Computed values

With PBEsol+U+SOC, we obtain for YPdSn (P-62m, No. 189) (keeping the LaPdSn lattice) a density of states within about 0.2 eV of the Fermi level of 0.434 states/eV per atom.
With HSE12s, we obtain for Ca2Zn2Sb2O (P63/mmc, No. 194) a calculated band gap of 1.04 eV.
With rVV10, we obtain for HfS3 (P21/m, No. 11) (uniaxial strain ∥ [100]: +2%) a lowest optical phonon at the zone centre (negative if imaginary) of 64.34 cm⁻¹.
Calculations on LaY2O4I (P4/mmm, No. 123) with mBEEF yield a volume of 19.4 Å³/atom.
With TM, we obtain for Ni2CuAl3 (P-3m1) a formation energy of -0.51 eV/atom.
Calculations on Ta6Cd3Ag (Amm2, No. 38) with PET-MAD-S 1.6 (machine-learned potential) yield a formation energy of 0.15 eV/atom.
Calculations on TaNbAsP (Imm2) with r²SCAN (remark: doubtful) yield an electron-phonon coupling constant λ of 0.049 and an electrons' mean free path at 300 K of 44.43 nm.
With SevenNet-0 (machine-learned potential), we obtain for Nb3VGa2C2 (P3m1) a formation energy of -0.54 eV/atom.